Simulation summary

- orthorhombic germanium monoselenide, Sn substituting for Se (Sn(Se)): DD-RSH-CAM (remark: a further charge may be stable) q_max (stable charge states) 0.00 e, minimum stable charge q_min -2 e
- magnesia, Sc substituting for Mg (Sc(Mg)): hybrid DFT (HSE06) (remark: a further charge may be stable; this method missed its lab check) q_max (stable charge states) 1 e, minimum stable charge q_min 0.00 e
- alpha-trisilicon tetranitride, Au interstitial defect (Au(i)): hybrid DFT (HSE06) (remark: a lower state may be missing; a further charge may be stable; this method missed its lab check) q_max (stable charge states) 1 e
- 4H-carborundum, Pt substituting for C (Pt(C)), on the 2a site with 4 Si neighbours at a mean 1.89 Å: hybrid DFT (HSE06) q_max (stable charge states) 2 e
- zinc telluride, W substituting for Zn (W(Zn)): DD-RSH-CAM q_max (stable charge states) 2 e
- alpha-Al2O3 (space group R-3c), Bi on Al's site: DD-RSH-CAM q_max (stable charge states) 2 e
- YAG (yttrium aluminum garnet) (space group Ia-3d, cubic), As substituting for Al (As(Al)), on the 16a site with 6 O neighbours at a mean 1.92 Å: r2SCAN with HSE06 band edges (remark: a further charge may be stable) q_max (stable charge states) 2 e, minimum stable charge q_min 0.00 e
- wurtzite cadmium(II) selenide (space group P6_3mc, hexagonal), P substituting for Se (P(Se)): r2SCAN+rVV10 with HSE06 band edges (remark: a further charge may be stable; this method missed its lab check) q_max (stable charge states) 0.00 e, minimum stable charge q_min -1 e
- IGZO (space group R3m, rhombohedral), Ta substituting for Zn (Ta(Zn)): r2SCAN with HSE06 band edges (remark: a further charge may be stable) q_max (stable charge states) 3 e, minimum stable charge q_min 2 e
- α-stannous oxide, Sb substituting for Sn (Sb(Sn)): r2SCAN+rVV10 with HSE06 band edges (remark: a further charge may be stable; this method missed its lab check) q_max (stable charge states) 1 e, minimum stable charge q_min 0.00 e
- 3R-MoS2 (space group R3m), Sn on Mo's site: r2SCAN+rVV10 with HSE06 band edges (remark: a further charge may be stable) q_max (stable charge states) 0.00 e, minimum stable charge q_min -2 e
- antimonselite (antimony(III) selenide), Y substituting for Sb (Y(Sb)), on the 4c site with 6 Se neighbours at a mean 2.95 Å: hybrid DFT (HSE06) q_max (stable charge states) 2 e
- Ge4SSe3 (space group P-1, triclinic), F substituting for S (F(S)), an ordered alloy: hybrid DFT (HSE06) (remark: this method missed its lab check) q_max (stable charge states) 1 e, minimum stable charge q_min -1 e
- rutile MgF2 (space group P42/mnm), interstitial O: DD-RSH-CAM (remark: a lower state may be missing; the carriers may be the host's own; a charge may not be stable; this method missed its lab check) q_max (stable charge states) 2 e
- ScAl7N8 (space group Cm), interstitial Ni, an ordered alloy: DD-RSH-CAM (remark: a lower state may be missing; this method missed its lab check) q_max (stable charge states) 2 e, minimum stable charge q_min -1 e
- 2H-WSe2 (space group P63/mmc), Be on W's site: r2SCAN+rVV10 with HSE06 band edges (remark: a further charge may be stable) q_max (stable charge states) 0.00 e
- trigonal tellurium, Mo interstitial defect (Mo(i)): r2SCAN+rVV10 with HSE06 band edges (remark: a lower state may be missing; a charge may not be stable; this method missed its lab check) q_max (stable charge states) 3 e
- elemental silicon, F interstitial defect (F(i)): DD-RSH-CAM (remark: a lower state may be missing; this method missed its lab check) q_max (stable charge states) 1 e, minimum stable charge q_min -1 e
- ferroelectric LN (space group R3c, rhombohedral), As substituting for O (As(O)): hybrid DFT (HSE06) (remark: a further charge may be stable; not checked against measurements) q_max (stable charge states) 3 e, minimum stable charge q_min -1 e
- zinc-blende aluminium phosphide (space group F-43m, cubic), Mg interstitial defect (Mg(i)): r2SCAN with HSE06 band edges (remark: a lower state may be missing; a further charge may be stable) q_max (stable charge states) 2 e, minimum stable charge q_min 0.00 e
- rhombohedral antimony tritelluride (space group R-3m, rhombohedral), Ge substituting for Sb (Ge(Sb)): hybrid DFT (HSE06) (remark: this method missed its lab check) q_max (stable charge states) 0.00 e, minimum stable charge q_min -1 e
- h-boron nitride, As substituting for B (As(B)): DD-RSH-CAM q_max (stable charge states) 2 e, minimum stable charge q_min -2 e
- arsenic(III) selenide (space group C2/m, monoclinic), Ta interstitial defect (Ta(i)): r2SCAN+rVV10 with HSE06 band edges (remark: a lower state may be missing; the guest may have taken a host atom's site; a further charge may be stable; this method missed its lab check) q_max (stable charge states) 3 e
- CdI2-type hafnium disulphide, Zn substituting for Hf (Zn(Hf)): DD-RSH-CAM (remark: a further charge may be stable) q_max (stable charge states) 0.00 e, minimum stable charge q_min -2 e
- aluminium nitride, Mn substituting for Al (Mn(Al)): DD-RSH-CAM (remark: this method missed its lab check) q_max (stable charge states) 2 e, minimum stable charge q_min -1 e
- Al7InN8 (space group Cm, monoclinic), Ge substituting for In (Ge(In)), an ordered alloy: hybrid DFT (HSE06) (remark: this method missed its lab check) q_max (stable charge states) 1 e, minimum stable charge q_min 0.00 e
- diamond-cubic Ge (space group Fd-3m), interstitial Ti: r2SCAN with HSE06 band edges (remark: a lower state may be missing; a charge may not be stable; a further charge may be stable; this method missed its lab check) q_max (stable charge states) 2 e
- 2H-molybdenum(IV) selenide, As substituting for Mo (As(Mo)): DD-RSH-CAM (remark: a charge may not be stable; a further charge may be stable; this method missed its lab check) q_max (stable charge states) 1 e, minimum stable charge q_min -1 e
- HfSiO4 (space group I41/amd), Ta on Hf's site: r2SCAN with HSE06 band edges (remark: this method missed its lab check) q_max (stable charge states) 1 e, minimum stable charge q_min -1 e
- I on Se's site in free-standing monolayer 1T-PtSe2: hybrid DFT (HSE06) upper end of the range of stable charges 1 e, most negative thermodynamically stable charge -1 e
- ZrO2 (space group P42/nmc), Ir on Zr's site: hybrid DFT (HSE06) (remark: a further charge may be stable) q_max (stable charge states) 7 e, minimum stable charge q_min -3 e
- alpha-Ga2O3 (space group R-3c), Cl on O's site: r2SCAN with HSE06 band edges (remark: this method missed its lab check) q_max (stable charge states) 1 e, minimum stable charge q_min 0.00 e